Calculated properties

At the DFT-r2SCAN level, the (11-1) surface of BaLa3SbSi3O13 (space group P21) shows a surface energy of 0.96 J/m². According to DFT-PBEsol, a (11-21)-oriented Ni₆Si₂B surface (space group P-62m, hexagonal) (NSP calculation) has a surface energy of 2.22 J/m².